Computed values

(112̄0) rhombohedral V₂O₃ surface, slab thickness = 9.5 Å | r2SCAN+D3(BJ) | density of states within about 0.2 eV of the Fermi level 0.357 states/eV per atom | spin polarisation near the Fermi level 100 % | largest spin moment on one atom 1.838 μB
Ga₃Al₅N₇As (space group Cm, no. 8), point defect Zn_Ga (site 1 of 3), sublattice concentration 1/6 | PET-OMat-S (machine-learned potential) | substitution energy 0.4 eV
LaPTe, film, in (010) orientation,, ~8 Å thick, indexed on the ordered crystal's axes, outermost Te replaced by S | DFT (PBEsol) | ionization potential 4.0 eV
(0001) MnIr₂Al₄ surface (space group R3̄m, no. 166), slab thickness = 6.7 Å | HSE06 hybrid DFT (remark: doubtful: it includes the strain energy of another functional's geometry) | surface energy 1.9 J/m²
Ti3Al (space group P63/mmc), Sc substituting for Ti, 1 in 18 | HSE06 hybrid DFT | calculated gap between filled and empty levels 0.000 eV
Sc3Ir2Cu (space group P4/mmm), neutral Sc vacancy (8-fold site), 24-atom cell, from the pure elements | HSE06 hybrid DFT (remark: doubtful: it includes the strain energy of another functional's geometry) | formation energy 4.6 eV
PdWP₂ (space group P6₃/mmc, no. 194) | HSE06 hybrid DFT (remark: doubtful: it includes the strain energy of another functional's geometry) | formation energy -0.5 eV per atom
RbH (space group Pm-3m), neutral Rb vacancy, 32-atom cell, Rb-rich | WC (remark: doubtful: it includes the strain energy of another functional's geometry) | formation energy 1.9 eV
orthorhombic LaTiO3 (space group Pnma), Ag substituting for Ti, 1 in 8 | PET-MAD-S 1.6 (machine-learned potential) | substitution energy 4.2 eV
(110) Y₅Ir₄Ni surface (space group P4/mmm, no. 123), slab thickness = 7.1 Å | HSE06 hybrid DFT (remark: doubtful: it includes the strain energy of another functional's geometry) | surface energy 1.5 J/m²
(110) Ir₈Ni surface (space group I4/mmm, no. 139), slab thickness = 11.4 Å | DFT-LDA (remark: doubtful: it includes the strain energy of another functional's geometry) | surface energy 3.4 J/m²
ZrSe2 (space group P63mc) | r2SCAN+rVV10 | mean electron effective mass 0.60 electron masses
NbMoS₄ (space group Pmmn, no. 59), ultrathin sheet, 2-layer stack | DFT-LDA | work function 6.3 eV
In₂GaP₂As (space group Cm, no. 8), point defect Ge_P (site 2 of 4), sublattice concentration 1/12 | r2SCAN+SOC (remark: doubtful: it includes the strain energy of another functional's geometry) | substitution energy 1.7 eV
Ba₅CrN₅ (space group C2/m, no. 12), point defect As_N (site 1 of 3), sublattice concentration 1/20 | HSE06 hybrid DFT | calculated widest gap near the Fermi level 0.714 eV | calculated gap between filled and empty levels 0.429 eV
(101̄0) Hf₃Ir₃GaGe₂ surface (space group P6̄2m, no. 189), slab thickness = 22.5 Å | HSEsol | calculated band gap 0.0 eV
Sn2OF5 (space group C2/m), Ge substituting for Sn (site 1 of 3), 25% Ge | HSE06 hybrid DFT | calculated widest gap near the Fermi level 3.624 eV | calculated gap between filled and empty levels 3.624 eV
BaPtAl2 (space group Cmcm), (001) surface, 11.0 Å film | HSE12s | calculated band gap 0.0 eV
ZrMoSi (space group Pnma, no. 62) | DFT-LDA (remark: doubtful: it includes the strain energy of another functional's geometry) | formation energy -0.7 eV per atom
(100) CdZn₂Te₃ surface (space group Cmc2₁, no. 36), slab thickness = 19.7 Å | bond-order (force field) | surface energy 0.7 J/m²
(110) BaAu₂ surface (space group I4₁/amd, no. 141), slab thickness = 7.8 Å | r2SCAN meta-GGA (remark: doubtful: the k-mesh, or the interpolation on it, may be too coarse) | density of states within about 0.2 eV of the Fermi level 0.304 states/eV per atom
MnAl6 (space group Cmcm), Pd substituting for Mn, 1 in 6 | HSE06 hybrid DFT | density of states within about 0.4 eV of the Fermi level 0.225 states/eV per atom
PdAgZn₂ (space group Fm3̄m, no. 225) | MACE-MPA-0 (machine-learned potential) | volume 15 Å³ per atom
CdSn₂S₃ (space group Imm2, no. 44), ultrathin sheet, 2-layer stack | mBEEF | electron affinity 3.8 eV